When Sc2GaPO7 (space group Cm) is calculated with PBEsol (remark: doubtful: it includes the strain energy of another functional's geometry), the ΔH_mix relative to Ga3PO7 (R3m) and Sc3PO7 (R3m) is -18.96 meV atom⁻¹.